amorphous InGaZnO4 generated with a cooling rate of 270 K/ps, Zn atom (bonded to 5 O at 1.98 to 2.34 Å), pristine structure from quench run 5 | r2SCAN meta-GGA (remark: such values missed their lab check; a learned potential made the glass) | quadrupole coupling C_Q of ⁶⁷Zn: -22.8 MHz | field-gradient asymmetry η: 0.71